At the r2SCAN level, ordered InAs0.8Sb0.2 [R3m, rhombohedral] (+1.5% [11-20] uniaxial strain) (remark: without LO-TO splitting) shows a top zone-centre optical mode of 222 cm-1. According to vdW-DF3-opt1, Au2Zn [C2/m] has a D(E) averaged from about 0.4 eV below to about 0.4 eV above EF of 0.270 states/eV per atom.